{"formula": "As3GaIn3Sb", "sg": "Pmm2", "xc": "r²SCAN", "lowest zone-centre optic mode frequency (negative when imaginary) [1/cm]": 42.64}
{"formula": "Pb4S2SeTe", "sg": "I-4m2", "xc": "LDA", "lowest zone-centre optic mode frequency (negative when imaginary) [1/cm]": -43.69}
{"formula": "AlGaN3Sc", "sg": "I4mm", "xc": "r²SCAN", "lowest zone-centre optic mode frequency (negative when imaginary) [1/cm]": 121.5}
{"formula": "Ag2YZn2", "sg": "I4/mmm", "case": "under biaxial strain of +2.4% in the (110) plane, other dimensions fixed", "xc": "r²SCAN", "lowest zone-centre optic mode frequency (negative when imaginary) [1/cm]": 82.57}